Within PBEsol, the Mg_Zn defect in hexagonal Pt1 Sr1 Zn1 [P63/mmc, No. 194] (1 in 8) (remark: doubtful) is found to have a DOS within ~0.4 eV of EF of 0.354 states/eV per atom.
The Al_Ga defect (next to 1 Ga, 1 S and 2 Te) in a sheet of Ga3 S1 Se1 Te1 (5.56% Al) was studied in HSE06 (remark: doubtful), where its VBM depth below vacuum equals 5.8 eV.
Within PBEsol+DMFT, orthorhombic Mn1 Ni5 [Cmmm, No. 65] is found to have a maximum long-time d-shell magnetic moment in the paramagnetic phase of 3.485 Bohr magnetons and a largest instantaneous d-shell magnetic moment of 3.656 Bohr magnetons.
The (110) face of orthorhombic C1 Hf3 Si1 [Cmcm, No. 63] (6.5 Å film) was studied in PBEsol, where its vacuum work function equals 3.5 eV.
The V_Cu[0] defect in tetragonal Cu4 Y1 Zn2 [I4/mmm, No. 139] (28-atom cell) was studied in r²SCAN, where its mean outward NN displacement Δr around the defect equals -0.016 Å and its max. displacement of host atoms equals 0.186 Å.
Within PBEsol, tetragonal ordered In0.4Ga0.2Al0.4Sb [I-4m2, No. 119] is found to have a B0 of 49 GPa.
The (110) surface of Sb2Te3 [Fdd2] (9.5 Å film) was studied in PBEsol, where its VBM depth below vacuum equals 4.5 eV.
orthorhombic Au1 La2 [Pnma, No. 62] was studied in r²SCAN, where its mean atomic volume equals 31 Å3/atom.
A neutral Al interstitial in Y2Cu3Zn4Al [P-4m2] (40-atom cell) was studied in PBEsol (remark: doubtful: it relaxed to a cell whose proportions differ from the given one's by over 8%), where its DOS within ~0.4 eV of EF equals 0.482 states/eV per atom.
AlGa3Ge4O14 [P1] was studied in TPSS (remark: doubtful: it includes the strain energy of another functional's geometry), where its ΔHf equals -1.8 eV per atom.
The (0001) face of rhombohedral As8 Pd3 Rh1 [R-3, No. 148] (6.9 Å film) was studied in SevenNet-0 (machine-learned potential) (remark: doubtful: the cells may differ in a second way, such as a distortion that only some of them made, so their differences needn't come from the stated change), where its surface energy γ equals 0.8 J m⁻².
The Ni_Cu defect in hexagonal Cu3 Ge1 Mg2 [P63/mmc, No. 194] (1 in 18) was studied in r²SCAN, where its DOS within ~0.4 eV of EF equals 0.220 states/eV per atom.